{"formula": "La2Ag2SiAl", "sg": "P3m1", "xc": "PET-OMat-S (machine-learned potential)", "formation energy per atom [eV atom⁻¹]": -0.45}
{"formula": "Al3IrMg2", "sg": "#166", "xc": "vdW-DF-cx", "mean atomic volume [Å3/atom]": 16.9}
{"formula": "CuMgNaF6", "sg": "#149", "xc": "PBEsol", "magnetic moment per atom [μB/atom]": 0.22}
{"formula": "NaAlSbH", "sg": "P63mc", "xc": "HSE06", "calculated electronic band gap [eV]": 2.20}
{"formula": "AlZn3", "sg": "#12", "case": "+1% biaxial strain in the (010) plane", "xc": "HSE06", "remark": "doubtful: the k-mesh, or the interpolation on it, may be too coarse", "strain energy per atom [meV atom⁻¹]": 0.496, "direction-averaged in-plane stress σ_ip (positive for tension) [GPa]": 0.278}
{"formula": "CoPdO2 delafossite", "case": "+0.5% uniaxial strain along [0001]", "xc": "PET-OMat-S (machine-learned potential)", "strain energy per atom [meV atom⁻¹]": 0.365, "σ_uniaxial (tensile > 0) [GPa]": 2.247}
{"formula": "Zn2AgBO4", "sg": "#121", "xc": "r2SCAN", "calculated minimum direct energy gap [eV]": 1.839}
{"formula": "TaWRu4Rh2", "sg": "C2/m", "xc": "PBEsol", "mean atomic volume [Å3/atom]": 14.1}
{"formula": "TlHI2", "sg": "#15", "xc": "LDA", "bulk modulus B_0 [GPa]": 16}
{"formula": "AgMnF6", "sg": "#148", "xc": "r2SCAN", "frequency of the lowest Γ-point optical mode (negative values denote imaginary frequencies) [cm^-1]": -357.9}
{"formula": "stannite SnZnCu2S4", "xc": "PET-OMat-S (machine-learned potential)", "relative total energy (I-4 phase taken as zero) [meV atom⁻¹]": 1.36}
{"formula": "ordered Sr0.5Ca0.5Br", "sg": "#166", "xc": "r2SCAN", "D_calc [g/cm³]": 2.938, "mean distance to the closest neighbouring atom [Å]": 3.082, "a [Å]": 4.381, "cell parameter along the c axis [Å]": 29.33, "mean bond length between the Br site and its 4 nearest neighbours [Å]": 3.082}
{"formula": "Sr2Cu2In", "sg": "Immm", "xc": "optB86b-vdW", "density of states within about 0.2 eV of the Fermi energy [states/eV per atom]": 0.547}
{"formula": "YMnPb", "sg": "P63/mmc", "xc": "r²SCAN+rVV10", "magnetic moment per atom [μB/atom]": 1.28}
{"formula": "Cu3Ta4", "sg": "#191", "xc": "LAK", "calculated electronic band gap [eV]": 0.00}
{"formula": "ZnAl2GeN4", "sg": "#82", "xc": "HSE06", "D_calc [g/cm³]": 4.754, "mean distance to the closest neighbouring atom [Å]": 1.895, "a [Å]": 4.418, "cell parameter along the c axis [Å]": 8.877, "mean bond length between the Al site and its 4 nearest neighbours [Å]": 1.888}
{"formula": "Ir2TaMg", "sg": "#225", "xc": "SG4", "density of states within about 0.2 eV of the Fermi energy [states/eV per atom]": 0.924, "mean magnitude of the group velocity on the Fermi surface [10⁵ m/s]": 3.128}
{"formula": "Zr2V2CN3", "sg": "Pm", "xc": "PBEsol+DMFT", "largest persistent d-electron local moment in the paramagnet [μB]": 0.427, "maximum short-time (τ = 0) d-shell moment [μB]": 1.812, "effective mass enhancement": 1.435}
{"formula": "Ti2TaSb", "sg": "P4/mmm", "xc": "HSE06", "calculated electronic band gap [eV]": 0.00}
{"formula": "Cd3InZn", "sg": "#8", "xc": "PBEsol", "calculated electronic band gap [eV]": 0.00}
{"formula": "Zn3RuCa2", "sg": "#166", "xc": "HSE06", "density of states within about 0.4 eV of the Fermi energy [states/eV per atom]": 0.397}
{"formula": "Mg2CdZn3O6", "sg": "P3m1", "case": "-1.6% biaxial strain in the (10-10) plane", "xc": "r2SCAN", "strain energy per atom [meV atom⁻¹]": 5.274, "direction-averaged in-plane stress σ_ip (positive for tension) [GPa]": -5.346}
{"formula": "Cd3ZnSe4", "sg": "R3m", "xc": "r²SCAN+SOC", "remark": "doubtful: it includes the strain energy of another functional's geometry", "formation energy per atom [eV atom⁻¹]": -0.76}
{"formula": "SnFe4Y2Si3", "sg": "#38", "xc": "PET-OMat-S (machine-learned potential)", "bulk modulus B_0 [GPa]": 112}
{"formula": "Al3Ga2PtSc3", "sg": "#189", "xc": "PBEsol", "bulk modulus B_0 [GPa]": 110}
{"formula": "Zr2SSe2Te", "sg": "#8", "case": "-1.5% uniaxial strain along [010], other dimensions held", "xc": "rev-vdW-DF2", "density of states within about 0.2 eV of the Fermi energy [states/eV per atom]": 0.144, "strain energy per atom [meV atom⁻¹]": 1.935, "σ_uniaxial (tensile > 0) [GPa]": -1.446}
{"formula": "AuO", "sg": "#131", "xc": "LDA", "calculated electronic band gap [eV]": 0.00}
{"formula": "AcCuTeO6", "sg": "P312", "case": "+3.6% shear strain between [11-20] and [0001]", "xc": "PBEsol", "magnetic moment per atom [μB/atom]": 0.22}
{"formula": "Nb3CrC4", "sg": "Pm-3m", "case": "+1% biaxial strain in the (001) plane", "xc": "r2SCAN", "density of states within about 0.2 eV of the Fermi energy [states/eV per atom]": 0.310, "near-E_F spin polarization [%]": 2.12, "max. atomic spin moment m_s [μB]": 2.385, "strain energy per atom [meV atom⁻¹]": 4.744, "direction-averaged in-plane stress σ_ip (positive for tension) [GPa]": 6.797}
{"formula": "Al2CuAsS2", "sg": "#119", "xc": "LDA", "mean atomic volume [Å3/atom]": 19.2}
{"formula": "MoYN3", "sg": "#40", "xc": "r2SCAN", "d_max from N to its first coordination shell [Å]": 2.142}
{"formula": "In2ScGaN4", "sg": "#139", "case": "at 8 GPa", "xc": "r2SCAN", "mean atomic volume [Å3/atom]": 11.2}